Calculated properties

When Ir on Mg's site in MgZnSe2 (P-4m2) (an ordered alloy, in the growth that favours it most, with chemical potentials relative to the elements of 0 eV for Ir and -2.33 eV for Mg) is calculated with r2SCAN+rVV10 with HSE06 band edges (remark: an unsure finite-size correction; not checked against measurements), the E_f(q = +3, E_F = E_VBM) is 1.01 eV and the E_f(q = -3, E_F = E_VBM) is 11.58 eV.
We ran DFT-r2SCAN on an O atom (bonded to 3 In and 1 Ga; 3.18 Å from the defect) at an O vacancy (charge +2; the missing O was bonded to 4 In; nearest metals In at 2.2 Å, In at 2.4 Å, In at 2.6 Å, In at 2.7 Å and In at 3.5 Å) in amorphous In-Ga oxide (In:Ga = 2:1) (remark: such values missed their lab check; a learned potential made the glass) and found that its electric quadrupole coupling constant C_Q of the O-17 nucleus is -2.47 MHz and its quadrupolar asymmetry is 0.56.
When an H atom (neighbours Ga at 1.69 Å (which has 4 O), Zn at 2.02 Å (3 O), Ga at 2.10 Å (4 O); nearest O at 2.43 and 2.45 Å) at an O vacancy with one H 2.0 Å away (charge -1; as H on metal; the missing O was bonded to 2 Ga and 2 Zn; the metals nearest to the vacant site are Ga at 1.5 Å, Zn at 1.6 Å, Ga at 2.0 Å, Zn at 2.7 Å and Zn at 2.8 Å) in amorphous gallium-zinc oxide (2:1 Ga:Zn) is calculated with HSE06 on r2SCAN geometries (remark: such values missed their lab check, which had only other elements; a learned potential made the glass; metals trap two of the electrons), the ²H quadrupole coupling C_Q (eQV_zz/h) is 0.040 MHz and the quadrupolar asymmetry is 0.39.
We ran r2SCAN molecular dynamics on one impact of a neutral 5 eV F atom on bare Si(100), with buckled dimers (p(2×2)) (incident along the normal, aimed at a point 0.1 Å from the highest Si atom, on a line that passes 0.10 Å from Si at the top and 1.82 Å from Si 1.4 Å below the top, slab at 0 K) (remark: the total energy wasn't well conserved; one trajectory, not a mean) and found that its total kinetic energy of the atoms remaining at the end of the 324 fs trajectory is 3.25 eV, its increase in potential energy at the end of the 324 fs run is 0.17 eV and its energy extracted by the damping forces emulating the rest of the solid over the whole 324 fs run is 1.58 eV.
When the exchange reaction MoCl5(g) + In(CH3)3(g) → Mo(CH3)Cl4(g) + In(CH3)2Cl(g) is calculated with ωB97M-V//ωB97X-D3(BJ) (remark: not checked against measurements), the reaction enthalpy ΔH_r (298 K) is -88.9 kJ/mol, the reaction Gibbs energy Δ_rG at 100 °C and 1 bar is -87.6 kJ/mol, the reaction Gibbs energy Δ_rG at 200 °C and 1 bar is -87.4 kJ/mol, the reaction Gibbs energy Δ_rG at 300 °C and 1 bar is -87.3 kJ/mol and the reaction Gibbs energy Δ_rG at 400 °C and 1 bar is -87.2 kJ/mol.
We ran r2SCAN+rVV10 on one Pd atom on free-standing monolayer 1H-MoSe2 with two neighbouring empty Se columns (remark: not checked against measurements; leaving the opening costs more) and found that its ΔE‡ for passage through the sheet from the most stable site is 0.29 eV.
We ran HISS on a N dopant on an O site adjacent to a missing In atom (N_O–v_In) in bixbyite indium sesquioxide (Ia-3) (In site in a shell of 6 O, mean radius 2.19 Å, charge states +2 and +1 with net moments of 0 μB and 1 μB respectively) (remark: it has rearranged away from the named sites; one charge is never the lowest (negative U); this method missed its lab check) and found that its (2+/+) defect level above the top of the valence band is 2.83 eV and its (2+/+) defect level below the bottom of the conduction band is 0.72 eV.
We ran r2SCAN-D4//rev-vdW-DF2 on solid Os(C17H29)(CO)2H (C17H29 has SMILES CC(C)c1c[c-](C(C)C)c(C(C)C)c1C(C)C) (molecular crystal, C2/c, Z = 4 per primitive cell, hypothetical packing taken from the Ru analogue, ordered model of a disordered structure) (remark: the same calculation in rev-vdW-DF2 missed its lab check on differences between like compounds; melting and decomposition are ignored; this method overstates metal-organics' vapor pressures, on average over tenfold) and found that its decimal logarithm of the saturated vapour pressure in Pa at 25 °C is -0.7, its decimal logarithm of the saturated vapour pressure in Pa at 75 °C is 1.9, its decimal logarithm of the saturated vapour pressure in Pa at 125 °C is 3.8, its decimal logarithm of the saturated vapour pressure in Pa at 175 °C is 5.3 and its T_sub at a vapor pressure of 1 Torr is 353 K.
We ran B3LYP-D4/C-PCM with no outer waters on the aqueous species TeO(C2O4)(OH)4²⁻ (octahedral, singlet, ligand bound by 1 carboxyl O; ligand, in any protonation state: oxalate) and found that its distance from the Te center to the coordinated carboxyl oxygen is 2.149 Å, its Te–O bond length for the oxo ligand is 1.857 Å, its shortest bond distance r(Te–OH) is 1.955 Å and its max. tellurium–hydroxide bond length r(Te–OH) is 1.998 Å.
We ran DFT-HSE06 on the Cu interstitial (Cu_i) in hexagonal boron nitride (remark: a lower state may be missing; a charge may not be stable; this method missed its lab check on levels) and found that its ZPL energy for hole capture by the 0 charge state is 4.36 eV, its Franck–Condon relaxation energy on hole trapping by the 0 charge state is 1.21 eV, its average phonon energy for hole capture in charge state 0 is 89 meV, its classical barrier for nonradiative hole capture in charge state 0 is 2.06 eV, its emission peak energy for radiative hole capture in charge state 0 is 3.16 eV and its PL FWHM (300 K, hole capture, initial charge 0) is 0.80 eV.
When an Ir dopant on a Ge site (Ir_Ge) in zinc-blende Ge0.5Si0.5 (ordered model, q = 0, 1 unpaired electron(s), 1×10²⁰ cm⁻³ defects, T = 300 K, RTA) is calculated with PBEsol (partly with r2SCAN force constants) + T-matrix and Boltzmann transport (remark: the same calculation in r2SCAN missed its lab check; leaves out scattering by the defect's spin or reorientation; from a small supercell, whose images affect the defect strongly; the real, disordered material conducts heat much less well), the frequency below which phonons contribute 50% of κ_L is 1.3 THz and the cutoff phonon mean free path for 50% accumulation of κ_lat is 230 nm.
We ran r2SCAN on r2SCAN+rVV10 geometries on a surface Cu atom (bonded to H and 9 Cu; level with the adsorbate-free surface's top heavy atom; one of 2 alike) beside the adsorbed product of the step NH2* → NH* + H* (earlier: NH2 is adsorbed alone) on uncovered (111) face of copper (areal coverage of 1.14 per square nanometer) (remark: the product may have lower forms) and found that its ground-state Bader charge of Cu is 0.07 e and its Bader charge of Cu with the core hole (hole charge included) is 0.55 e.
When the reactant complex of the gas-phase oxidative addition Rh(acac) + SiHCl3 → RhH(SiCl3)(acac) (triplet; acac: acetylacetonate) is calculated with ωB97X-D3(BJ), the length of the shorter additional bond between the reactants (Rh-Cl) is 2.43 Å, the MBO(Rh–Cl) for the shorter additional inter-reactant bond is 0.52, the d(Rh–Cl) of the longer extra bond linking the two reactants is 2.56 Å, the Mayer bond order of the longer additional Rh-Cl bond between the two reactants is 0.38, the net charge of the first reactant fragment from Hirshfeld population analysis is 0.07 e and the sum of atomic spin populations over the first reactant is 1.88.
When CH2CC(a) → CHCC(a) + H(a) on HfN(100)-Hf/N is calculated with optB88-vdW//rev-vdW-DF2 (remark: the same calculation in rev-vdW-DF2 missed its lab check), the activation barrier relative to the adsorbed reactant is 1.25 eV.
When a Ni dopant on an Al site (Ni_Al) in α-aluminium oxide (R-3c) (charge -1, spin 1, about C3 symmetry, nucleus: O with 3 Al at 1.81 to 1.92 Å and 1 Ni at 1.98 Å, 1.98 Å from the atom with the most spin, mean of 6 alike) is calculated with DFT-HSE06, the isotropic hyperfine interaction with the oxygen-17 nucleus is -20.3 MHz, the ¹⁷O anisotropic hfi parameter (A∥ − a)/2 is -5.00 MHz, the ¹⁷O quadrupolar coupling constant C_Q is 2.29 MHz, the η_EFG is 0.55, the atomic spin population (Voronoi partitioning) is 0.044 electrons and the integrated s spin density inside the atomic PAW sphere is 0.005 electrons.
When an O atom (of a hydroxyl; neighbours In at 2.17 Å (which has 6 O), In at 2.20 Å (6 O); H at 0.972 Å; 0.97 Å from the defect) at interstitial H (charge -1; as a hydroxyl; nearest metals In at 2.4 Å, In at 2.6 Å, In at 2.8 Å, In at 2.8 Å and In at 3.5 Å) in amorphous indium-gallium oxide (3:1 In:Ga) is calculated with DFT-r2SCAN (remark: such values missed their lab check; a learned potential made the glass; it may ionize in a larger cell; metals trap two of the electrons, and in HSE06 such forms are almost never as stable as charge +1; includes a lasting rearrangement of the glass; the sign means little, as η is near 1), the electric quadrupole coupling constant C_Q of the O-17 nucleus is -6.12 MHz and the quadrupolar asymmetry is 0.89.
When an N vacancy near the interface of Al2SiO5 on GaN(0001) (3.5 Å into the GaN from interface 2, the N face, (000-1), of GaN against Al2SiO5, at a site bonded to 4 Ga) is calculated with DFT-HSE06 (remark: one site in one model; a metastable level; not converged with the cell's size; an unsure charge correction; this method missed its lab check), the E_t − E_v (+2/+1), a-Al2SiO5 is 2.07 eV and the conduction band minimum of amorphous Al2SiO5 minus the (+2/+1) charge transition level is 3.64 eV.
We ran DD-PBE0 on HSE06 geometries on a S dopant on an O site adjacent to the Cu interstitial (S_O–Cu_i) in quartz (silicon(IV) oxide) (P3221) (charge 0, spin 1/2, about C1 symmetry, nucleus: Si with 3 O at 1.63 to 1.66 Å, 1 Cu at 2.26 Å and 1 S at 2.42 Å, 2.26 Å from the atom with the most spin) (remark: this charge is never the stable one; the isotropic part lacks core polarization) and found that its isotropic part of the ²⁹Si hyperfine tensor is -468 MHz and its silicon-29 dipolar hyperfine coupling constant (A∥ − A_iso)/2 is -25.8 MHz.
When SiH2CH3 on the Si-terminated (110) surface of Mo3Si precovered with 5.9 I/nm² (1.35 nm² surface supercell) is calculated with RPBE//rev-vdW-DF2 (remark: the same calculation in rev-vdW-DF2 missed its lab check on clean surfaces), the ΔE_form with CH4, SiH4 and H2 gases as the energy reference is 1.27 eV and the shift in adsorption energy vs. the clean surface (positive if weaker) is 1.68 eV.
When the reaction Ru(chd)(CO)3(g) + 4/3 O3(g) → Ru(s) + C6H6(g) + 3 CO2(g) + H2O(g) (chd: 1,3-cyclohexadiene) is calculated with RPBE//rev-vdW-DF2 (remark: this method missed its lab check, putting depositions too far uphill), the reaction energy without zero-point or thermal corrections is -11.35 eV, the thermodynamic driving force as ΔG of reaction at 200 °C, each gas at 1 bar is -12.89 eV, the thermodynamic driving force as ΔG of reaction at 300 °C, each gas at 1 bar is -13.21 eV and the thermodynamic driving force as ΔG of reaction at 400 °C, each gas at 1 bar is -13.53 eV.
When hexagonal WC (tungsten monocarbide) (P-6m2) (WC prototype, [0001] tensile loading, all other stresses zero) is calculated with DFT-PBEsol (remark: past the first instability in r2SCAN), the true stress σ at a tensile strain of 30% is 109.5 GPa, the true stress σ at a tensile strain of 32.5% is 108.3 GPa and the true stress σ at a tensile strain of 35% is 106.0 GPa.
When the reaction AlH(CH3)2* → Al(CH3)2* + H* on Al-terminated Al3Ta(110) precovered with 7.2 Br per nm² (1.4 nm² cell) is calculated with harmonic transition-state theory on RPBE//rev-vdW-DF2 (remark: the surface itself rearranges; the layer rearranges into a lower form than its reference; the layer has a lower arrangement that the search missed; the barrier may be too high, as the path starts above the reactants' lowest state; the saddle has no imaginary mode on a rigid slab; counts from the reactant's rearranged layer; the top may be too high, as its layer is in a higher form than the reactant's; may include a further rebuilding of the surface), the log10 of the forward rate constant in s⁻¹ at 200 °C is -4.0, the log10 of the forward rate constant in s⁻¹ at 300 °C is -1.2 and the log10 of the forward rate constant in s⁻¹ at 400 °C is 0.7.
When an unsupported 6-cation-layer Hf0.5Zr0.5O2 (-111) slab cleaved from the monoclinic P21/c phase (alternating Hf and Zr layers, bare, 2 Sc and 1 V_O per 44 Å² cell with Sc substituted for Hf, dopants in the second cation layer) is calculated with r2SCAN on r2SCAN+rVV10 geometries (remark: the same calculation in r2SCAN+rVV10 missed its lab check; includes a move of the O vacancy to the surface), the Sc dopant segregation energy from the center of the film (negative favors segregation) is -0.292 eV per Sc.
When an In atom (bonded to 6 O; 3.69 Å from the defect) at interstitial H (charge -1; as H on metal; nearest metals Zn at 1.9 Å, In at 2.0 Å, Zn at 2.1 Å, Zn at 2.8 Å and In at 3.3 Å) in amorphous indium-zinc oxide (2:1 In:Zn) is calculated with LAK on r2SCAN geometries (remark: such values missed their lab check, which had only other elements; a learned potential made the glass; usually not the lowest form at this charge), the C_Q(¹¹⁵In) is -158 MHz.
When the Ti interstitial (Ti_i) in AlN (aluminium nitride) (1 × 10^20 defects per cm^3, each with charge +2 and 2 unpaired electrons, no phonon scattering by free carriers) is calculated with r2SCAN + T-matrix and Boltzmann transport (remark: this method missed its lab check on dopants that give free carriers; the defect's scattering is probably a little low; leaves out scattering by the defect's spin or reorientation), the average inverse phonon lifetime due to defects at 2 THz is 0.79 ns⁻¹, the average inverse phonon lifetime due to defects at 3 THz is 6.1 ns⁻¹, the average inverse phonon lifetime due to defects at 4 THz is 62 ns⁻¹, the average inverse phonon lifetime due to defects at 6 THz is 86 ns⁻¹, the average inverse phonon lifetime due to defects at 8 THz is 170 ns⁻¹ and the average inverse phonon lifetime due to defects at 12 THz is 220 ns⁻¹.
When a Nb dopant on a Ga site (Nb_Ga) in GaP (gallium monophosphide) (M_tot = 2 μ_B at q = 0, M_tot = 1 μ_B at q = -1) is calculated with DFT-r2SCAN (remark: the spin is unsure; this method missed its lab check), the (0/-) defect level above the top of the valence band is 1.81 eV and the (0/-) defect level below the bottom of the conduction band is 0.04 eV.
When grain boundary diffusion of Ge along the Σ5 (210)[001] symmetric tilt grain boundary in fcc Rh is calculated with DFT-r2SCAN (remark: this method missed its lab check), the ΔE for moving the solute from its most stable bulk Rh site to the segregation site (negative = downhill) is -0.84 eV.
We ran TASK on an N vacancy with added F near the interface of SiO2 on the polar faces of GaN (3.9 Å into the GaN from interface 1, the Ga face, (0001), of GaN against SiO2) (remark: one site in one model; a metastable level in HSE06; the same calculation in HSE06 missed its lab check) and found that its (+2/+1) charge transition level above the VBM of GaN is 2.46 eV and its (+1/0) charge transition level above the VBM of GaN is 2.00 eV.
When Mn solute substituting for W at the 71° mixed dislocation with Burgers vector 1/2⟨111⟩ in cubic W (wolfram) (Im-3m) (Burgers vector b = 1/2⟨111⟩, ξ = ⟨111⟩, glide on (110), linear defect density of 1 per 8.2 Å) is calculated with DFT-PBEsol, the shortest interatomic distance to Mn in the bulk crystal is 2.71 Å, the Löwdin charge of Mn in the bulk is 0.44 e and the m_Hirshfeld(Mn) in the bulk is 1.80 Bohr magnetons.
When the reaction H(surface) + 1/2 Cl2(g) → Cl(surface) + 1/2 H2(g) on Ge(110) with one H on every top Ge atom after H→Cl exchange of 8.8 per nm² (surface unit cell of 1.36 nm²) is calculated with RPBE//r2SCAN+rVV10 (remark: r2SCAN+rVV10 missed its lab check on metals), the integral reaction energy at this coverage, averaged from zero coverage is -1.07 eV.
When vacancy-mediated Y diffusion in cubic HfC (hafnium(IV) carbide) (Fm-3m) (at a Hf lattice site with a paired Hf vacancy, rich limits bounded by the pure elements or by spontaneously forming vacancies, no competing compounds included) is calculated with PBEsol on r2SCAN geometries (remark: the same calculation in r2SCAN missed its lab check; a lower path may be missing; diffusion in real samples may be far faster), the Q with thermal equilibrium vacancies (Hf-rich limit) is 12.59 eV and the Q with thermal equilibrium vacancies (C-rich limit) is 11.37 eV.
When a C atom (bonded to H and 2 C) of intact adsorbed PhSH on bare Co(0001) (coverage 1.19 per nm²) is calculated with RPBE ΔSCF on r2SCAN+rVV10 geometries (remark: its lab check passed, but had no case like this; at best metastable, as a reacted form is lower), the C 1s binding energy (referenced to the Fermi level, calibrated to one measured line) is 284.67 eV.